Simulation summary

* Ru3Rh2Co2 (C2/m, monoclinic): PBEsol length of lattice vector a 11.35 Å, b-axis lattice constant 2.629 Å, unit cell dimension c 6.356 Å, ρ_calc 11.81 g/cm³, average nearest-neighbor distance 2.535 Å, angle between the a and c axes of the conventional cell 111.6 deg
* InGa2NAs2 (P3m1, trigonal): r2SCAN length of lattice vector a 3.847 Å, unit cell dimension c 19.26 Å, ρ_calc 5.626 g/cm³, average nearest-neighbor distance 2.278 Å